compound  space group  system  functional  theoretical Eg (direct) [eV]
HfSiO4  F-43m, no. 216  (110) surface, 5.8 Å thick film  PBE0@PBE  3.479
lithium beryllium arsenide (LiBeAs)  P4/nmm, no. 129  (100) surface, 7.5 Å thick film  hybrid DFT (HSE06)  2.172